DFT results

Formula	Symmetry	Functional	Remark	Result
rhombohedral CuAlO2(01-12)/SiC(110) (F-43m) stack	-	r²SCAN+rVV10 with HSE06 band edges	-	valence offset (film less substrate) 0.369 eV; conduction offset (film less substrate) 1.64 eV
film of Ge(110) on SiGe(110)	-	r²SCAN+rVV10	-	work of separation 2.97 J/m²; shortest distance across 2.39 Å; interface dipole 0.0340 eV
film of Ag(110) on CsBr(110), lattice match 2	-	r²SCAN+rVV10	-	shortest distance across 2.95 Å; interface dipole 1.35 eV
NaCl(100)/TiO2(100) (P42/mnm) stack	-	r²SCAN+rVV10 with HSE06 band edges	-	valence offset (film less substrate) -0.165 eV; conduction offset (film less substrate) 3.15 eV
film of Ru(10-11) on tetragonal HfO2(001), lattice match 2	-	r²SCAN+rVV10	-	shortest distance across 2.02 Å; interface dipole 0.211 eV
MgI2(0001)/Bi2S3(100) stack	-	r²SCAN+rVV10 with HSE06 band edges	-	valence offset (film less substrate) -0.671 eV; conduction offset (film less substrate) 1.84 eV
film of ZnSe(111)A on La2O2S(0001)	-	r²SCAN+rVV10	-	work of separation 1.16 J/m²; shortest distance across 2.03 Å; interface dipole 1.29 eV
Ti2ReCo2Be	P4/mmm	r²SCAN	-	calculated band gap 0.00 eV
film of V(110) on Ir2Si(010)	-	r²SCAN+rVV10	-	work of separation 6.25 J/m²; shortest distance across 2.42 Å; contact potential -0.456 eV
AlY	Pm-3m	r²SCAN	-	bulk modulus 66 GPa
I4/mmm Ba2SnO4(001) on Cmc21 BaZnF4(010)	-	r²SCAN+rVV10 with HSE06 band edges	-	valence offset (film less substrate) 3.00 eV; conduction offset (film less substrate) 0.260 eV
P3121 GeO2(10-10) on I4/mcm Ba3SiO5(110)	-	r²SCAN+rVV10 with HSE06 band edges	-	valence offset (film less substrate) -2.42 eV; conduction offset (film less substrate) -1.92 eV
a-Al2O3/Pt3Si interface	-	r²SCAN	a learned potential made the glass	work function of the parted electrode 5.14 eV; unrelaxed work of separation 1.32 J/m²
film of CrO2(110) on ZrTe(10-10)	-	r²SCAN+rVV10	-	shortest distance across 2.79 Å; contact potential 1.46 eV
film of Nd2O3(0001) on KMgF3(100)	-	r²SCAN+rVV10	-	work of separation 0.825 J/m²; shortest distance across 2.04 Å; interface dipole 0.303 eV
Se(10-10)/rhombohedral Ga2O3(0001) stack	-	r²SCAN+rVV10 with HSE06 band edges	-	valence offset (film less substrate) 1.36 eV; conduction offset (film less substrate) -1.70 eV
film of Be(0001) on 4H SiC(10-10)	-	r²SCAN+rVV10	this method failed a lab check: work of separation	work of separation 2.75 J/m²
P63/mmc MoS2(0001) on F-43m InP(111)B	-	r²SCAN+rVV10	-	work of separation 0.351 J/m²; shortest distance across 2.62 Å; interface dipole -0.274 eV
Pm-3m KZnF3(110) on Pm-3m BaSnO3(110), fit 2	-	r²SCAN+rVV10 with HSE06 band edges	-	valence offset (film less substrate) -1.22 eV; conduction offset (film less substrate) 2.57 eV
KMgF3(100)/SrO2(001) stack	-	r²SCAN+rVV10 with HSE06 band edges	-	valence offset (film less substrate) -3.06 eV; conduction offset (film less substrate) 2.04 eV
I41md NbAs(001) on F-43m GaP(100)	-	r²SCAN+rVV10 with HSE06 band edges	this method failed a lab check: a barrier's change between two metals on one substrate	electron barrier 1.64 eV; hole barrier 0.568 eV
RbBr(100)/FeSi(100) stack	-	r²SCAN+rVV10 with HSE06 band edges	-	valence offset (film less substrate) -3.05 eV; conduction offset (film less substrate) 0.854 eV
Ta3W	Immm	r²SCAN	-	shear modulus 81 GPa; Young's modulus 217 GPa
film of NbIr(100) on ScPt3(110), lattice match 3	-	r²SCAN+rVV10	-	work of separation 6.31 J/m²; shortest distance across 2.75 Å; contact potential -1.04 eV